Relaxed structures from a DFT study of interstitial P in MgZn3Se4 (P-43m)

They can include metastable forms and reference structures, such as a clean host or a free molecule. Learned potentials proposed many of the starting structures, and made any amorphous part.

A periodic cell (Mg6PSe24Zn18, charge -1), relaxed in HSE06 with forces of up to 0.11 eV/Å left:
49
Lattice="-5.7376 -5.7376 5.7376 -5.7376 5.7376 5.7376 -5.7376 0 -11.4751" pbc="T T T"
Se -7.169 1.494 -7.223
Zn -8.763 -2.56 -5.856
Mg -11.37 -5.631 -5.778
Mg -5.8 -0.007 -5.712
Zn -8.594 2.853 -5.718
P -10.51 -3.559 -4.719
Se -4.227 1.356 -4.282
Se -10.017 1.455 -4.267
Se -7.254 -1.434 -4.219
Zn -2.834 -0.069 -2.883
Zn -11.478 2.89 -2.922
Zn -5.817 -2.889 -2.833
Zn -11.431 -2.74 -2.793
Zn -8.681 -0.02 -2.792
Zn -5.587 2.643 -2.73
Se -4.292 -1.481 -1.478
Se -13.025 1.641 -1.512
Se -7.223 1.389 -1.374
Se -7.216 -4.261 -1.321
Se -10.145 -1.307 -1.284
Se -10.065 4.138 -1.301
Zn -8.713 -2.811 0.034
Mg -5.722 -0.052 0.039
Zn -8.655 2.737 0.114
Mg -11.863 0.1 0.155
Se -14.78 0.45 1.198
Se -4.24 1.514 1.352
Se -7.268 -1.439 1.473
Se -10.135 1.403 1.532
Se -7.193 4.201 1.455
Se -12.766 -1.788 1.602
Zn -2.77 0.123 2.713
Zn -5.683 2.833 2.839
Zn -5.77 -2.825 2.852
Zn -8.662 -0.001 2.899
Zn -14.089 -0.381 3.271
Se -4.315 -1.216 4.024
Se -7.221 -4.282 4.193
Se -7.214 1.482 4.241
Se -4.259 4.238 4.227
Se -10.012 -1.479 4.317
Zn -8.501 -2.82 5.719
Mg -5.744 0.019 5.713
Zn -8.573 2.908 5.72
Mg -11.452 -0.002 5.81
Se -7.127 4.337 7.115
Se -7.242 -1.344 7.219
Se -10.015 1.541 7.193
Zn -8.644 0.085 8.625

A periodic cell (Mg6PSe24Zn18, charge -3), relaxed in HSE06 with forces of up to 0.13 eV/Å left:
49
Lattice="-5.7376 -5.7376 5.7376 -5.7376 5.7376 5.7376 -5.7376 0 -11.4751" pbc="T T T"
Zn -8.553 -0.017 -8.566
Se -9.985 -1.483 -7.167
Se -7.312 1.55 -7.098
Mg -5.762 0.004 -5.794
Zn -8.601 -3.187 -5.746
Mg -11.454 0.006 -5.685
Zn -8.614 3.268 -5.735
Se -9.902 1.545 -4.377
Se -7.227 -1.486 -4.313
Se -4.164 1.314 -4.258
Se -13.058 -1.265 -4.134
Se -10.307 -3.918 -4.031
Zn -11.269 3.148 -3.106
Zn -5.741 -2.843 -2.903
Zn -8.656 -0.019 -2.913
Zn -2.71 -0.074 -2.844
Zn -11.671 -2.609 -2.638
Zn -5.517 2.583 -2.626
Zn -14.438 0.073 -2.455
Se -12.63 1.833 -1.716
Se -9.883 4.485 -1.603
Se -7.199 -4.265 -1.526
Se -4.2 -1.52 -1.491
Se -7.22 1.308 -1.375
Se -10.06 -1.302 -1.309
Zn -8.744 2.862 -0.162
Zn -8.661 -2.9 -0.056
Mg -5.733 -0.176 0
P -14.338 -0.076 -0.016
Mg -16.863 0.053 -0.044
Mg -11.818 0.057 0.033
Se -1.411 -1.296 1.3
Se -7.282 4.186 1.302
Se -4.251 1.312 1.375
Se -10.093 1.455 1.404
Se -7.27 -1.521 1.485
Se -12.524 -1.732 1.788
Zn -14.244 0.076 2.445
Zn -5.965 2.58 2.62
Zn -8.768 -0.079 2.835
Zn -5.728 -2.845 2.896
Se -4.699 3.996 3.951
Se -7.318 1.308 4.25
Se -7.117 -4.283 4.328
Se -9.935 -1.552 4.428
Mg -11.475 0.011 5.736
Zn -8.546 2.838 5.787
Zn -8.465 -2.876 5.887
Se -10.008 1.472 7.257

A periodic cell (Mg6PSe24Zn18, charge +5), relaxed in HSE06:
49
Lattice="-5.7376 -5.7376 5.7376 -5.7376 5.7376 5.7376 -5.7376 0 -11.4751" pbc="T T T"
Se -6.852 -1.104 -10.125
Zn -8.57 0.182 -8.51
Se -9.901 -1.38 -7.211
Se -7.264 1.655 -7.155
Zn -8.43 -2.717 -5.819
Mg -5.836 0.104 -5.758
Mg -11.362 0.006 -5.646
P -11.209 -5.457 -5.488
Zn -8.532 2.946 -5.503
Se -9.935 -4.17 -4.219
Se -12.925 -1.369 -4.183
Se -7.16 -1.426 -4.222
Se -9.94 1.494 -4.225
Zn -3.383 -0.258 -3.357
Zn -8.551 0.033 -2.822
Zn -14.205 0.175 -2.812
Zn -11.23 2.92 -2.804
Zn -11.516 -2.703 -2.728
Se -12.817 1.605 -1.486
Se -7.15 -4.248 -1.429
Se -4.228 -1.475 -1.44
Se -9.92 -1.443 -1.445
Se -7.164 1.486 -1.418
Se -9.974 4.383 -1.363
Se -15.845 -1.109 -1.129
Zn -8.539 -2.846 -0.003
Mg -5.797 -0.057 0.019
Mg -11.396 0.048 -0.023
Zn -8.653 2.808 -0.042
Se -10.085 -4.141 1.413
Se -4.186 1.395 1.369
Se -12.832 -1.37 1.519
Se -9.945 1.464 1.504
Se -7.196 4.277 1.535
Se -7.167 -1.526 1.557
Zn -5.966 2.421 2.455
Zn -8.622 -0.066 2.844
Zn -11.509 2.785 2.788
Zn -5.595 -2.76 2.907
Zn -11.48 -2.828 2.961
Zn -14.203 -0.072 2.997
Se -9.918 -1.499 4.32
Se -7.142 1.475 4.331
Mg -7.202 4.335 4.323
Se -6.868 -4.358 4.606
Zn -9.054 2.37 5.485
Mg -11.468 -0.06 5.709
Zn -8.563 -2.744 5.879
Se -10.088 1.374 7.31

A periodic cell (Mg6PSe24Zn18, charge -2, net moment 1 μB), relaxed in HSE06 with forces of up to 0.16 eV/Å left:
49
Lattice="-5.7376 -5.7376 5.7376 -5.7376 5.7376 5.7376 -5.7376 0 -11.4751" pbc="T T T"
Se -7.156 1.449 -7.307
Zn -8.734 -2.588 -5.851
Zn -8.613 2.763 -5.811
Mg -5.73 0.059 -5.728
P -10.324 -3.67 -4.592
Se -12.951 -1.376 -4.253
Se -7.241 -1.344 -4.273
Se -10.053 1.452 -4.292
Zn -2.77 -0.021 -2.866
Zn -11.5 2.889 -2.906
Zn -5.825 -2.756 -2.816
Zn -11.375 -2.73 -2.778
Zn -8.699 -0.01 -2.804
Zn -5.605 2.658 -2.701
Se -13.091 1.618 -1.559
Se -4.251 -1.404 -1.467
Se -7.262 1.406 -1.364
Se -7.288 -3.967 -1.326
Se -10.214 -1.19 -1.271
Se -10.108 4.136 -1.324
Mg -5.759 -0.042 0.031
Mg -17.002 0.082 0.038
Zn -8.748 -2.639 0.069
Zn -8.732 2.755 0.121
Mg -12.012 0.15 0.224
Se -12.684 -1.986 1.378
Se -14.633 0.304 1.375
Se -4.253 1.506 1.356
Se -9.904 -4.333 1.484
Se -7.225 4.188 1.469
Se -7.266 -1.366 1.553
Se -10.205 1.425 1.576
Zn -2.782 0.076 2.684
Zn -5.755 -2.852 2.821
Zn -5.704 2.849 2.833
Zn -8.706 0.038 2.939
Zn -13.714 -0.638 3.454
Se -4.318 -1.254 4.039
Se -4.254 4.237 4.212
Se -7.134 -4.294 4.252
Se -9.989 -1.498 4.341
Se -7.229 1.503 4.256
Mg -11.703 -0.04 5.567
Zn -8.479 -2.841 5.723
Mg -5.765 0.009 5.695
Zn -8.634 2.886 5.73
Se -10.125 1.454 7.087
Se -7.139 4.308 7.083
Zn -8.695 0.075 8.542

A periodic cell (Mg6PSe24Zn18, charge +4, net moment 1 μB), relaxed in HSE06 with forces of up to 0.11 eV/Å left:
49
Lattice="-5.7376 -5.7376 5.7376 -5.7376 5.7376 5.7376 -5.7376 0 -11.4751" pbc="T T T"
Se -6.865 -1.109 -10.13
Zn -8.522 0.146 -8.567
Se -9.897 -1.362 -7.214
Se -7.22 1.589 -7.153
Zn -8.485 -2.752 -5.791
Mg -11.384 0.041 -5.691
Mg -5.808 0.062 -5.736
Zn -8.601 2.916 -5.623
P -11.165 -5.445 -5.473
Se -12.9 -1.38 -4.245
Se -7.177 -1.439 -4.218
Se -9.962 1.489 -4.23
Se -9.984 -4.095 -4.128
Zn -3.308 -0.219 -3.336
Zn -14.269 0.043 -2.827
Zn -8.569 0.039 -2.826
Zn -11.291 2.902 -2.807
Zn -11.548 -2.663 -2.693
Se -12.897 1.562 -1.505
Se -7.172 -4.254 -1.427
Se -9.946 -1.4 -1.404
Se -4.235 -1.444 -1.421
Se -7.169 1.49 -1.425
Se -9.982 4.34 -1.361
Zn -8.554 -2.834 0.004
Mg -11.462 0.069 -0.001
Zn -8.629 2.804 0
Mg -5.815 -0.021 0.055
Se -10.094 -4.138 1.427
Se -4.176 1.394 1.367
Se -12.917 -1.391 1.478
Se -9.978 1.46 1.507
Se -7.174 4.243 1.546
Se -7.166 -1.53 1.57
Zn -5.554 2.717 2.738
Zn -11.504 2.807 2.825
Zn -11.511 -2.786 2.948
Zn -5.599 -2.779 2.939
Zn -8.607 -0.034 2.852
Zn -14.261 -0.052 2.974
Se -9.936 -1.474 4.322
Se -7.128 1.504 4.269
Se -4.313 4.291 4.276
Mg -7.192 4.37 4.332
Se -6.882 -4.363 4.613
Zn -8.98 2.412 5.515
Mg -11.484 -0.044 5.738
Zn -8.554 -2.783 5.839
Se -10.072 1.394 7.301

A periodic cell (Mg6PSe24Zn18, charge +5), relaxed in DD-RSH-CAM:
49
Lattice="-5.7376 -5.7376 5.7376 -5.7376 5.7376 5.7376 -5.7376 0 -11.4751" pbc="T T T"
Se -6.853 -1.114 -10.141
Zn -8.567 0.165 -8.517
Se -9.914 -1.378 -7.198
Se -7.264 1.647 -7.16
Zn -8.429 -2.717 -5.814
Mg -5.843 0.111 -5.761
Mg -11.364 0.013 -5.649
P -11.217 -5.473 -5.497
Zn -8.537 2.948 -5.511
Se -9.953 -4.185 -4.238
Se -12.915 -1.365 -4.2
Se -7.147 -1.415 -4.222
Se -9.949 1.491 -4.232
Zn -3.394 -0.245 -3.367
Zn -8.549 0.042 -2.822
Zn -14.206 0.162 -2.806
Zn -11.236 2.922 -2.805
Zn -11.515 -2.703 -2.732
Se -12.812 1.593 -1.476
Se -7.137 -4.251 -1.416
Se -4.208 -1.465 -1.426
Se -9.924 -1.432 -1.443
Se -7.152 1.487 -1.407
Se -9.983 4.396 -1.353
Se -15.864 -1.118 -1.132
Zn -8.537 -2.837 -0.002
Mg -5.793 -0.065 0.009
Mg -11.388 0.052 -0.02
Zn -8.647 2.819 -0.034
Se -4.176 1.369 1.343
Se -10.103 -4.129 1.395
Se -12.833 -1.355 1.505
Se -9.946 1.462 1.501
Se -7.156 -1.511 1.555
Se -7.186 4.286 1.554
Zn -5.944 2.41 2.445
Zn -11.498 2.794 2.8
Zn -5.602 -2.767 2.914
Zn -8.61 -0.051 2.854
Zn -11.482 -2.815 2.959
Zn -14.206 -0.063 2.996
Se -9.923 -1.482 4.329
Se -7.126 1.496 4.346
Mg -7.204 4.325 4.32
Se -6.87 -4.382 4.606
Zn -9.066 2.355 5.501
Mg -11.477 -0.068 5.718
Zn -8.558 -2.75 5.869
Se -10.109 1.348 7.322

A periodic cell (Mg6PSe24Zn18, charge +4, net moment 1 μB), relaxed in DD-RSH-CAM:
49
Lattice="-5.7376 -5.7376 5.7376 -5.7376 5.7376 5.7376 -5.7376 0 -11.4751" pbc="T T T"
Se -6.846 -1.136 -10.146
Zn -8.517 0.132 -8.579
Se -9.901 -1.361 -7.206
Se -7.224 1.581 -7.161
Zn -8.48 -2.748 -5.783
Mg -11.385 0.048 -5.692
Mg -5.816 0.069 -5.739
Zn -8.604 2.919 -5.629
P -11.177 -5.442 -5.467
Se -12.898 -1.377 -4.258
Se -7.164 -1.429 -4.213
Se -9.967 1.49 -4.234
Se -9.994 -4.095 -4.129
Zn -3.317 -0.207 -3.343
Zn -14.274 0.034 -2.821
Zn -8.568 0.046 -2.826
Zn -11.289 2.896 -2.795
Zn -11.553 -2.655 -2.69
Se -12.9 1.551 -1.496
Se -7.163 -4.255 -1.413
Se -9.951 -1.387 -1.4
Se -4.211 -1.44 -1.414
Se -7.157 1.49 -1.422
Se -9.984 4.353 -1.351
Zn -8.557 -2.83 0.004
Mg -5.814 -0.034 0.041
Mg -11.457 0.076 0.005
Zn -8.623 2.806 0.003
Se -4.171 1.368 1.342
Se -10.109 -4.131 1.413
Se -12.922 -1.377 1.468
Se -9.98 1.464 1.509
Se -7.163 -1.522 1.565
Se -7.174 4.244 1.56
Zn -5.539 2.699 2.717
Zn -11.495 2.815 2.838
Zn -11.512 -2.775 2.942
Zn -5.599 -2.778 2.935
Zn -8.599 -0.022 2.855
Zn -14.261 -0.043 2.977
Se -9.939 -1.462 4.328
Se -7.12 1.521 4.278
Se -4.34 4.293 4.29
Mg -7.186 4.358 4.329
Se -6.87 -4.382 4.597
Zn -8.991 2.397 5.53
Mg -11.496 -0.053 5.744
Zn -8.551 -2.79 5.829
Se -10.09 1.371 7.308

A periodic cell (Mg6PSe24Zn18, charge +3), relaxed in DD-RSH-CAM:
49
Lattice="-5.7376 -5.7376 5.7376 -5.7376 5.7376 5.7376 -5.7376 0 -11.4751" pbc="T T T"
Zn -8.589 0.033 -8.536
Se -9.988 -1.391 -7.158
Se -7.161 1.497 -7.203
Zn -8.525 -2.818 -5.838
Mg -5.788 0.014 -5.703
Mg -11.453 0.065 -5.677
Zn -8.584 2.891 -5.727
P -12.219 -4.752 -4.763
Se -12.698 4.462 -4.393
Se -10.038 -4.322 -4.332
Se -12.887 -1.46 -4.283
Se -9.936 1.472 -4.271
Se -7.206 -1.497 -4.249
Zn -3.131 -0.111 -3.138
Zn -11.406 -2.754 -2.763
Zn -14.283 -0.036 -2.84
Zn -8.55 0.026 -2.847
Zn -11.248 2.865 -2.802
Se -7.212 -4.274 -1.48
Se -12.888 1.523 -1.544
Se -4.242 -1.464 -1.441
Se -15.741 -1.434 -1.439
Se -9.946 -1.392 -1.41
Se -7.148 1.49 -1.436
Se -9.964 4.314 -1.343
Zn -8.565 -2.851 -0.01
Mg -5.812 -0.061 0.012
Mg -11.455 0.073 -0.008
Zn -8.551 2.84 0.05
Se -4.154 1.324 1.308
Se -10.054 -4.19 1.438
Se -12.9 -1.427 1.425
Se -9.966 1.468 1.481
Se -7.174 -1.528 1.557
Se -7.097 4.268 1.587
Zn -5.352 2.748 2.75
Zn -11.47 2.82 2.841
Zn -11.483 -2.798 2.905
Zn -5.59 -2.807 2.897
Zn -14.285 -0.12 2.924
Zn -8.567 0.029 2.866
Se -9.991 -1.394 4.288
Se -7.082 1.57 4.25
Mg -6.811 4.457 4.417
Se -6.992 -4.377 4.462
Zn -8.793 2.624 5.642
Zn -8.629 -2.767 5.729
Mg -11.5 0.028 5.741
Se -10.004 1.415 7.264

A periodic cell (Mg6PSe24Zn18, charge +2, net moment 1 μB), relaxed in DD-RSH-CAM:
49
Lattice="-5.7376 -5.7376 5.7376 -5.7376 5.7376 5.7376 -5.7376 0 -11.4751" pbc="T T T"
Se -7.166 -1.436 -10.012
Se -7.194 1.429 -7.291
Zn -8.571 -2.602 -5.888
Zn -8.707 2.72 -5.89
Mg -11.423 -5.714 -5.688
Mg -5.722 0.14 -5.731
Se -7.188 -1.326 -4.287
Se -10.058 1.483 -4.266
Se -10.011 -3.963 -4.172
Zn -5.578 -2.586 -2.903
Zn -8.626 0.079 -2.852
Zn -11.607 2.78 -2.869
Zn -8.581 4.602 -2.895
Zn -2.716 0.045 -2.794
Zn -5.597 2.708 -2.773
Zn -11.631 -2.603 -2.68
Se -7.299 -3.956 -1.47
Se -15.761 -1.417 -1.443
Se -4.211 -1.314 -1.395
Se -10.105 -1.242 -1.377
Se -13.091 1.467 -1.445
Se -7.224 1.488 -1.413
Se -10.175 4.102 -1.301
Zn -8.814 -2.618 0.142
Mg -5.749 0.06 0.05
Mg -11.62 0.157 0.118
Zn -8.603 2.799 0.144
Se -12.74 -1.856 1.262
Se -7.188 4.329 1.434
Se -9.896 -4.321 1.487
Se -7.205 -1.406 1.488
Se -4.294 1.54 1.459
Se -10.062 1.476 1.586
P -13.686 1.177 2.213
Zn -2.894 0.029 2.761
Zn -5.749 -2.84 2.864
Zn -8.587 0.029 2.932
Zn -5.746 2.929 2.868
Se -4.335 -1.337 4.207
Se -10.033 -1.434 4.273
Se -7.206 1.535 4.27
Se -7.119 -4.204 4.372
Mg -11.504 0.029 5.678
Mg -5.783 0.063 5.723
Zn -8.59 2.915 5.734
Zn -8.623 -2.819 5.757
Se -10.084 1.527 7.124
Se -7.237 -1.375 7.191
Zn -8.723 0.044 8.543

A periodic cell (Mg6PSe24Zn18, charge +1), relaxed in DD-RSH-CAM:
49
Lattice="-5.7376 -5.7376 5.7376 -5.7376 5.7376 5.7376 -5.7376 0 -11.4751" pbc="T T T"
Se -7.166 1.423 -7.318
Zn -8.57 -2.583 -5.879
Zn -8.684 2.687 -5.887
Mg -5.703 0.114 -5.748
Mg -11.365 -5.651 -5.64
Se -7.192 -1.295 -4.283
Se -10.067 1.441 -4.283
Se -12.863 4.296 -4.297
Se -10.002 -3.841 -4.238
Zn -5.592 -2.566 -2.896
Zn -11.604 2.736 -2.876
Zn -8.658 0.048 -2.82
Zn -2.678 0.053 -2.818
Zn -5.604 2.672 -2.797
Zn -8.627 4.657 -2.847
Zn -11.589 -2.594 -2.693
Se -7.237 -3.838 -1.476
Se -13.114 1.465 -1.453
Se -15.763 -1.423 -1.423
Se -4.168 -1.291 -1.41
Se -7.21 1.446 -1.401
Se -10.179 -1.181 -1.308
Se -10.207 4.003 -1.264
Zn -8.811 -2.61 0.101
Mg -5.73 0.036 0.055
Zn -8.591 2.76 0.149
Mg -11.776 0.183 0.273
Se -12.776 -1.945 1.296
Se -4.279 1.545 1.444
Se -7.162 4.324 1.409
Se -9.868 -4.33 1.465
Se -7.214 -1.401 1.494
Se -10.06 1.481 1.608
P -13.765 1.049 2.292
Zn -2.852 0.036 2.726
Zn -5.73 -2.825 2.849
Zn -8.606 0.025 2.938
Zn -5.731 2.933 2.864
Se -4.308 -1.311 4.163
Se -10.064 -1.438 4.271
Se -7.197 1.528 4.261
Se -7.091 -4.197 4.365
Mg -11.558 0.091 5.621
Zn -8.62 -2.808 5.731
Mg -5.781 0.035 5.701
Zn -8.574 2.923 5.723
Se -10.082 1.524 7.102
Se -7.248 -1.373 7.186
Zn -8.736 0.039 8.547

A periodic cell (Mg6PSe24Zn18, net moment 1 μB), relaxed in DD-RSH-CAM with forces of up to 0.11 eV/Å left:
49
Lattice="-5.7376 -5.7376 5.7376 -5.7376 5.7376 5.7376 -5.7376 0 -11.4751" pbc="T T T"
Se -7.185 1.443 -7.182
Zn -8.658 -2.545 -5.977
Mg -5.753 0.001 -5.676
Zn -8.594 2.85 -5.713
P -10.388 -3.447 -4.618
Se -7.247 -1.439 -4.251
Se -10.018 1.461 -4.263
Se -4.209 1.378 -4.247
Zn -5.793 -2.885 -2.862
Zn -11.479 2.873 -2.894
Zn -8.648 0.001 -2.819
Zn -2.809 -0.045 -2.826
Zn -5.614 2.694 -2.754
Zn -11.597 -2.721 -2.745
Se -4.299 -1.475 -1.472
Se -12.985 1.561 -1.472
Se -7.218 -4.282 -1.385
Se -10.092 -1.366 -1.355
Se -7.214 1.41 -1.39
Se -10.081 4.128 -1.274
Zn -8.679 -2.85 0.021
Mg -5.733 -0.047 0.018
Mg -11.664 0.043 0.086
Zn -8.619 2.753 0.131
Se -14.984 0.436 1.187
Se -4.261 1.505 1.342
Se -7.257 -1.444 1.453
Se -10.098 1.404 1.526
Se -7.182 4.245 1.468
Se -12.786 -1.691 1.558
Zn -2.806 0.128 2.718
Zn -5.762 -2.807 2.843
Zn -5.714 2.811 2.825
Zn -8.642 -0.012 2.899
Zn -14.121 -0.406 3.274
Se -4.339 -1.203 4.052
Se -4.257 4.202 4.207
Se -7.158 -4.246 4.284
Se -10.026 -1.457 4.316
Se -7.224 1.481 4.254
Zn -8.546 -2.789 5.739
Mg -5.751 0.06 5.72
Zn -8.604 2.892 5.724
Mg -5.707 5.686 5.655
Mg -11.462 0.012 5.793
Se -7.25 -1.313 7.213
Se -10.04 1.528 7.199
Se -7.165 4.304 7.155
Zn -8.67 0.089 8.634

A periodic cell (Mg6PSe24Zn18, charge -1), relaxed in DD-RSH-CAM with forces of up to 0.10 eV/Å left:
49
Lattice="-5.7376 -5.7376 5.7376 -5.7376 5.7376 5.7376 -5.7376 0 -11.4751" pbc="T T T"
Se -7.169 1.486 -7.206
Zn -8.754 -2.565 -5.861
Mg -11.368 -5.635 -5.783
Mg -5.798 -0.007 -5.709
Zn -8.598 2.864 -5.717
P -10.521 -3.567 -4.725
Se -4.228 1.349 -4.291
Se -10.018 1.448 -4.277
Se -7.247 -1.427 -4.226
Zn -2.836 -0.075 -2.885
Zn -11.471 2.894 -2.928
Zn -5.821 -2.888 -2.834
Zn -11.435 -2.742 -2.777
Zn -8.683 -0.02 -2.792
Zn -5.581 2.639 -2.728
Se -4.3 -1.479 -1.471
Se -13.012 1.638 -1.512
Se -7.22 1.385 -1.37
Se -7.21 -4.263 -1.314
Se -10.157 -1.29 -1.27
Se -10.074 4.146 -1.294
Zn -8.717 -2.808 0.031
Mg -5.724 -0.053 0.038
Zn -8.659 2.734 0.115
Mg -11.867 0.102 0.157
Se -14.791 0.456 1.198
Se -4.246 1.508 1.341
Se -7.187 4.205 1.444
Se -7.261 -1.438 1.469
Se -10.146 1.397 1.529
Se -12.758 -1.784 1.598
Zn -2.766 0.128 2.712
Zn -5.686 2.827 2.834
Zn -5.768 -2.826 2.858
Zn -8.663 0 2.897
Zn -14.083 -0.38 3.273
Se -4.318 -1.207 4.028
Se -7.219 -4.293 4.193
Se -7.212 1.476 4.247
Se -4.268 4.24 4.222
Se -10.017 -1.472 4.327
Zn -8.494 -2.821 5.719
Mg -5.744 0.02 5.712
Zn -8.572 2.908 5.722
Mg -11.45 0.001 5.812
Se -7.119 4.344 7.107
Se -7.23 -1.341 7.217
Se -10.018 1.536 7.191
Zn -8.641 0.086 8.626

A periodic cell (Mg6PSe24Zn18, charge -3), relaxed in DD-RSH-CAM with forces of up to 0.11 eV/Å left:
49
Lattice="-5.7376 -5.7376 5.7376 -5.7376 5.7376 5.7376 -5.7376 0 -11.4751" pbc="T T T"
Zn -8.55 -0.018 -8.561
Se -9.986 -1.48 -7.155
Se -7.311 1.54 -7.085
Mg -5.763 0.003 -5.792
Zn -8.602 -3.186 -5.746
Mg -11.453 0.006 -5.687
Zn -8.613 3.268 -5.735
Se -9.903 1.536 -4.39
Se -7.226 -1.484 -4.325
Se -4.165 1.3 -4.264
Se -13.053 -1.248 -4.141
Se -10.316 -3.913 -4.027
Zn -11.259 3.156 -3.117
Zn -5.744 -2.843 -2.905
Zn -8.658 -0.02 -2.918
Zn -2.704 -0.077 -2.84
Zn -11.682 -2.6 -2.627
Zn -5.51 2.575 -2.62
Zn -14.437 0.08 -2.459
Se -12.622 1.837 -1.72
Se -9.887 4.501 -1.597
Se -7.195 -4.272 -1.519
Se -4.204 -1.521 -1.485
Se -7.217 1.298 -1.371
Se -10.066 -1.291 -1.301
Zn -8.75 2.86 -0.17
Zn -8.667 -2.903 -0.058
Mg -5.733 -0.18 0
P -14.338 -0.068 -0.016
Mg -16.858 0.055 -0.044
Mg -11.824 0.059 0.034
Se -1.405 -1.284 1.293
Se -7.28 4.19 1.289
Se -4.254 1.302 1.371
Se -10.099 1.452 1.396
Se -7.266 -1.522 1.479
Se -12.521 -1.73 1.79
Zn -14.245 0.083 2.448
Zn -5.971 2.573 2.615
Zn -8.774 -0.081 2.83
Zn -5.725 -2.844 2.898
Se -4.701 3.998 3.95
Se -7.111 -4.287 4.334
Se -7.316 1.294 4.256
Se -9.937 -1.548 4.441
Mg -11.475 0.011 5.736
Zn -8.539 2.835 5.789
Zn -8.459 -2.877 5.894
Se -10.012 1.465 7.25

A periodic cell (Mg6PSe24Zn18, charge -2, net moment 1 μB), relaxed in DD-RSH-CAM with forces of up to 0.12 eV/Å left:
49
Lattice="-5.7376 -5.7376 5.7376 -5.7376 5.7376 5.7376 -5.7376 0 -11.4751" pbc="T T T"
Se -7.156 1.441 -7.293
Zn -8.722 -2.592 -5.855
Zn -8.617 2.771 -5.81
Mg -5.728 0.063 -5.726
P -10.331 -3.678 -4.593
Se -12.937 -1.375 -4.253
Se -7.233 -1.336 -4.281
Se -10.055 1.443 -4.301
Zn -2.77 -0.023 -2.864
Zn -11.492 2.895 -2.913
Zn -5.83 -2.757 -2.818
Zn -11.377 -2.731 -2.759
Zn -8.701 -0.011 -2.804
Zn -5.602 2.661 -2.695
Se -13.079 1.614 -1.564
Se -4.26 -1.402 -1.46
Se -7.259 1.4 -1.36
Se -7.293 -3.981 -1.328
Se -10.227 -1.169 -1.257
Se -10.116 4.151 -1.32
Mg -5.761 -0.044 0.031
Mg -16.996 0.078 0.036
Zn -8.757 -2.638 0.064
Zn -8.734 2.757 0.118
Mg -12.02 0.152 0.223
Se -4.258 1.5 1.347
Se -12.679 -1.979 1.376
Se -14.64 0.314 1.377
Se -9.906 -4.339 1.48
Se -7.26 -1.366 1.549
Se -7.22 4.191 1.463
Se -10.217 1.418 1.568
Zn -2.78 0.077 2.682
Zn -5.752 -2.856 2.823
Zn -5.706 2.845 2.83
Zn -8.707 0.041 2.936
Zn -13.713 -0.639 3.455
Se -4.323 -1.247 4.045
Se -4.26 4.241 4.209
Se -7.126 -4.305 4.258
Se -7.224 1.498 4.261
Se -9.987 -1.491 4.351
Mg -11.7 -0.042 5.571
Zn -8.47 -2.844 5.725
Mg -5.766 0.008 5.695
Zn -8.634 2.885 5.733
Se -10.132 1.444 7.08
Se -7.129 4.314 7.074
Zn -8.693 0.075 8.54

A periodic cell (Mg6PSe24Zn18, charge +1), relaxed in HSE06 with forces of up to 0.15 eV/Å left:
49
Lattice="-5.7376 -5.7376 5.7376 -5.7376 5.7376 5.7376 -5.7376 0 -11.4751" pbc="T T T"
Se -7.291 1.372 -7.097
Zn -8.587 -2.852 -6.803
Mg -11.358 -5.624 -5.752
Mg -11.245 -0.206 -5.661
Zn -8.598 2.903 -5.687
Mg -5.834 -0.093 -5.632
P -9.187 -2.247 -4.705
Se -12.891 -1.586 -4.298
Se -12.818 4.344 -4.316
Se -4.338 1.382 -4.203
Se -9.921 1.452 -4.246
Se -9.992 -4.264 -3.906
Se -7.203 -1.477 -3.82
Zn -11.375 2.899 -2.967
Zn -2.857 -0.017 -2.804
Zn -5.72 2.869 -2.825
Zn -11.63 -2.857 -2.633
Zn -8.665 0.152 -2.587
Se -12.772 1.299 -1.709
Se -4.207 -1.473 -1.353
Se -15.689 -1.439 -1.434
Se -10.055 4.232 -1.361
Se -7.206 -4.317 -1.284
Se -10.101 -1.436 -1.346
Se -7.168 1.556 -1.324
Zn -8.737 -2.909 0.054
Mg -5.726 -0.01 0.067
Mg -11.499 0.063 0.144
Zn -8.593 2.916 0.132
Se -7.316 -1.458 1.395
Se -4.278 1.575 1.406
Se -12.944 -1.466 1.537
Se -9.981 1.489 1.572
Se -7.173 4.263 1.59
Zn -5.86 -2.951 2.629
Zn -2.811 0.134 2.663
Zn -8.522 0.032 2.942
Zn -5.72 2.834 2.976
Zn -14.23 -0.119 3.093
Zn -11.356 2.722 3.134
Se -4.434 -1.318 3.752
Se -7.151 -4.253 4.244
Se -9.982 -1.44 4.252
Se -7.047 1.361 4.403
Zn -8.591 -2.854 5.659
Zn -8.469 2.835 5.745
Mg -11.437 -0.093 5.817
Se -9.942 1.434 7.157
Zn -8.6 -0.128 8.472

A periodic cell (Mg6PSe24Zn18, charge +1), relaxed in DD-RSH-CAM:
49
Lattice="-5.7376 -5.7376 5.7376 -5.7376 5.7376 5.7376 -5.7376 0 -11.4751" pbc="T T T"
Se -7.278 1.362 -7.087
Zn -8.602 -2.842 -6.827
Mg -11.345 -5.624 -5.748
Mg -11.25 -0.204 -5.662
Zn -8.594 2.898 -5.687
Mg -5.838 -0.105 -5.621
P -9.193 -2.239 -4.698
Se -12.876 -1.585 -4.31
Se -9.914 1.422 -4.26
Se -12.798 4.35 -4.312
Se -4.353 1.362 -4.204
Se -9.976 -4.258 -3.928
Se -7.209 -1.488 -3.834
Zn -11.352 2.89 -2.963
Zn -2.861 -0.024 -2.801
Zn -5.732 2.859 -2.825
Zn -11.618 -2.86 -2.638
Zn -8.664 0.136 -2.582
Se -12.758 1.299 -1.696
Se -15.688 -1.429 -1.435
Se -10.063 4.241 -1.351
Se -7.198 -4.33 -1.265
Se -4.222 -1.462 -1.338
Se -10.109 -1.432 -1.332
Se -7.169 1.548 -1.308
Zn -8.753 -2.922 0.051
Mg -5.729 -0.007 0.072
Mg -11.499 0.063 0.147
Zn -8.601 2.911 0.136
Se -7.325 -1.458 1.377
Se -4.278 1.584 1.389
Se -12.94 -1.451 1.531
Se -9.998 1.477 1.569
Se -7.168 4.268 1.576
Zn -5.868 -2.946 2.625
Zn -2.807 0.145 2.657
Zn -8.525 0.027 2.933
Zn -5.709 2.842 2.967
Zn -14.231 -0.115 3.102
Zn -11.364 2.719 3.148
Se -4.45 -1.296 3.756
Se -10.004 -1.431 4.245
Se -7.141 -4.269 4.253
Se -7.064 1.375 4.392
Zn -8.589 -2.844 5.642
Mg -11.424 -0.09 5.827
Zn -8.468 2.854 5.755
Se -9.934 1.438 7.163
Zn -8.576 -0.128 8.473
